Calculated properties

With LDA, we obtain for a B1 Co1(100) slab [Pnma] (5.1 Å film) (remark: doubtful: it includes the strain energy of another functional's geometry) a γ_surf of 3.95 J/m2. Calculations on an Al3 As3 Ga2 Sb2(11-20) slab [R3m] (6.2 Å film) with PBE (remark: doubtful: it includes the strain energy of another functional's geometry) yield a γ_surf of 0.55 J/m2. With LDA, we obtain for a C3 Ge2 Si1(010) slab [Cm] (6.4 Å film) (remark: doubtful: it includes the strain energy of another functional's geometry) a γ_surf of 1.49 J/m2. Calculations on a pyrite-type MgF2(001) slab (5.0 Å film) with PBE yield a γ_surf of 0.66 J/m2. With PBEsol, we obtain for the (110) surface of V2N [I41/amd] (7.0 Å film) a γ_surf of 3.11 J/m2. Calculations on a B1 In1 N4 Sc2(010) slab [Cm] (6.9 Å film) with PBE (remark: doubtful: it includes the strain energy of another functional's geometry) yield a γ_surf of 0.49 J/m2. With PET-OMAD-S (machine-learned potential), we obtain for a Ta1 W1(010) slab [Cmmm] (6.9 Å film) a γ_surf of 3.02 J/m2. With PBE, we obtain for an In1 N5 Sc4(100) slab [I4/m] (10.8 Å film) a γ_surf of 1.46 J/m2.